First-principles data

NiPt$_{2}$Zr$_{3}$ in P2$_{1}$/m by SevenNet-l3i5 (machine-learned potential) → Debye temperature from elastic wave velocities 200.1 K
Cu$_{3}$NiPd$_{2}$Pt$_{2}$ in P4mm, 1/1 SL by SevenNet-0 (machine-learned potential) → Debye temperature from elastic wave velocities 287.7 K